1. AlVTe4 (I-4): PBEsol formation enthalpy -0.1 eV/atom
2. In4GaSb5 (Cm): PBE formation enthalpy -0.1 eV/atom
3. Ru$_3$LaSi$_2$ (P6/mmm), started as P63/mcm: PBEsol formation enthalpy -0.6 eV/atom
4. ordered SnS$_{0.125}$Te$_{0.875}$ (Pmmm): PET-OMat-S (machine-learned potential) formation enthalpy -0.3 eV/atom